DFT results

Cu4ZrS4(001) surface (space group I-42m), film 21.4 angstroms in thickness
functional: HSE06
mean distance to the nearest neighbour: 2.347 Å
distance between the film's outermost nuclei: 19.00 Å
shortest distance between two atoms: 2.267 Å

W2O3I4 (space group C2/m), two-dimensional (2D) nanosheet, 2-layer-thick film
functional: r2SCAN+rVV10
mean distance to the nearest neighbour: 2.261 Å
height between the outermost atoms: 13.67 Å
mean spacing of the layers: 8.212 Å

SrNiF6(11-20) surface (space group R-3m), film 10.7 angstroms in thickness
functional: HSE06
mean distance to the nearest neighbour: 1.869 Å
distance between the film's outermost nuclei: 9.697 Å
shortest distance between two atoms: 1.750 Å

In3Ga2PSb4 (space group Imm2), (100) surface, 4.4 Å film
functional: r2SCAN
mean distance to the nearest neighbour: 2.613 Å
distance between the film's outermost nuclei: 3.461 Å
shortest distance between two atoms: 2.279 Å